Simulation summary

r2SCAN+U run on LiSr₇Cu₂₄O₃₂ (lithium strontium copper oxide) (Cmm2) (remark: the magnetic order is undecided) finished: highest magnetic moment on any atom = 0.62 Bohr magnetons, spontaneous magnetization = 0.00 T, absolute spin polarisation at the Fermi level = 0.00 %